Simulation summary

compound	system	method	remark	reaction energy ΔE per +/− charge pair deposited on the surfaces of the adsorbate-free slab, with H2O as reactant (negative if downhill) [eV]
free-standing ZrO2 slab (parent phase: polar orthorhombic Pca21, orientation: (001), cation layers: 6)	polar axis c, at +3% biaxial strain, with 1 × (OH⁻ added on the positive face and H⁺ added on the negative face) per 28 Å² cell	one-shot HSE06 on r2SCAN+rVV10 orbitals and geometries	not checked against measurements; includes the effect of the field from its faces' net charge; rough, as the bare film leaves this phase	0.006